Computed values

Compound; Space group; System; Functional; Result
FeMn3Zn4; P4/mmm; -; GGA-PBE; magnetization M 1.32 Bohr magnetons per atom
GaAlBN3; P3m1; at a pressure of 5 GPa; GGA-PBEsol; dilatation ΔV/V -2.123 %